Computed values

According to r²SCAN, interstitial Au at the 30° Shockley partial in Si (Fd-3m) (Burgers vector 1/6⟨112⟩, line along ⟨110⟩, glide plane (111), core structure: glide set, with its core atoms paired along the line, one defect per 15.4 Å of line) has a nearest-neighbour distance of Au in the bulk, charge state +1 of 2.45 angstrom and a Löwdin atomic charge on Au in the bulk (q = +1) of 0.77 e.